Calculated properties

| Formula | Case | Functional | Remark | Thermochemical threshold at 0 K [eV] |
|---|---|---|---|---|
| gas-phase dissociative ionization e⁻ + nacnac → CH3NC(CH3)CHC(CH3)N + CH3⁺ + 2 e⁻ | parent molecule: the neutral radical of the N,N'-dimethyl-2,4-pentanediiminato ligand | B2GP-PLYP-D3(BJ)//ωB97X-D3(BJ) | not checked against measurements; spin-contaminated | 12.72 |